ZnSnSb2 (I-42d), Zn on Sn's site
functional: DFT-HSE06
remark: further charges may be stable
charge-state transition level (−/0) referenced to the VBM: 0.02 eV
charge-state transition level (−/0) under the CBM: 0.56 eV
charge-state transition level (2−/−) referenced to the VBM: 0.07 eV
charge-state transition level (2−/−) under the CBM: 0.51 eV

SnAg2GeS4 (Pmn21), antimony atom occupying a tin lattice site
functional: DD-RSH-CAM
charge-state transition level (0/+) referenced to the VBM: 1.41 eV
charge-state transition level (0/+) under the CBM: 0.93 eV
charge-state transition level (−/0) referenced to the VBM: 1.76 eV
charge-state transition level (−/0) under the CBM: 0.58 eV

Ba2Li2SbAs (P-6m2), carbon atom occupying an arsenic lattice site
functional: DD-RSH-CAM
remark: further charges may be stable
charge-state transition level (0/2+) referenced to the VBM: 0.48 eV
charge-state transition level (0/2+) under the CBM: 0.96 eV
charge-state transition level (−/0) referenced to the VBM: 0.99 eV
charge-state transition level (−/0) under the CBM: 0.46 eV

wurtzite AlSb, titanium atom occupying an aluminum lattice site
functional: DD-RSH-CAM
charge-state transition level (−/0) referenced to the VBM: 0.73 eV
charge-state transition level (−/0) under the CBM: 0.97 eV

stannite-type CdCu2GeTe4, antimony atom occupying a germanium lattice site
functional: DFT-HSE06
charge-state transition level (0/+) referenced to the VBM: 0.51 eV
charge-state transition level (0/+) under the CBM: 0.18 eV

monoclinic NbAlO4, interstitial niobium
functional: r²SCAN with HSE06 band edges
charge-state transition level (4+/5+) referenced to the VBM: 2.10 eV
charge-state transition level (4+/5+) under the CBM: 3.02 eV
charge-state transition level (3+/4+) referenced to the VBM: 2.51 eV
charge-state transition level (3+/4+) under the CBM: 2.61 eV
charge-state transition level (2+/3+) referenced to the VBM: 3.56 eV
charge-state transition level (2+/3+) under the CBM: 1.55 eV

ScGa7N8 (Cm), Eu on Sc's site
functional: r²SCAN with HSE06 band edges
charge-state transition level (0/+) referenced to the VBM: 0.41 eV
charge-state transition level (−/0) under the CBM: 0.37 eV

Aurivillius-phase Ta2Bi2CaO9 (Cmc21), calcium on the bismuth site
functional: r²SCAN with HSE06 band edges
charge-state transition level (2+/3+) referenced to the VBM: 0.89 eV
charge-state transition level (2+/3+) under the CBM: 3.36 eV

Sr2In2O5 (C2/m), Mn on In's site
functional: r²SCAN with HSE06 band edges
remark: further charges may be stable
charge-state transition level (+/2+) referenced to the VBM: 0.82 eV

a-SiN1.333, osmium atom occupying a silicon site, mean over sites
functional: DFT-HSE06
remark: this method failed its lab check in oxides; a learned potential made the glass
charge-state transition level (2−/0) referenced to the VBM: 2.56 eV
charge-state transition level (2−/0) under the CBM: 1.65 eV

chalcopyrite CuBSe2 (I-42d), interstitial B
functional: DFT-HSE06
remark: further charges may be stable
charge-state transition level (−/+) referenced to the VBM: 1.06 eV
charge-state transition level (−/+) under the CBM: 1.33 eV

CuAu-ordered GaSb0.5As0.5, oxygen atom occupying an antimony lattice site
functional: DFT-HSE06
charge-state transition level (−/+) referenced to the VBM: 0.17 eV
charge-state transition level (−/+) under the CBM: 0.49 eV

CuNdS2 (P21/c), sulfur monovacancy, site 4e at 0.41 0.12 0.72
functional: DD-RSH-CAM
remark: 4f levels left out
charge-state transition level (0/2+) referenced to the VBM: 1.20 eV
charge-state transition level (0/2+) under the CBM: 1.13 eV

wurtzite BP (P63mc), B on P's site
functional: DFT-HSE06
remark: further charges may be stable
charge-state transition level (2−/−) referenced to the VBM: 0.88 eV
charge-state transition level (2−/−) under the CBM: 0.83 eV

NbRbO3 (P4mm), tungsten atom occupying a niobium lattice site
functional: r²SCAN with HSE06 band edges
remark: further charges may be stable
charge-state transition level (0/+) referenced to the VBM: 3.05 eV

2H-WS2, lanthanum atom occupying a tungsten lattice site
functional: DD-RSH-CAM
remark: further charges may be stable
charge-state transition level (−/0) referenced to the VBM: 0.40 eV
charge-state transition level (−/0) under the CBM: 1.21 eV
charge-state transition level (2−/−) referenced to the VBM: 0.80 eV
charge-state transition level (2−/−) under the CBM: 0.81 eV